| Compound | System | Theory | Electronic density of states near the Fermi level (within about 0.4 eV) [states/eV per atom] |
|---|---|---|---|
| B2 CaPd | H_i[0], 32-atom cell | SG4 | 0.378 |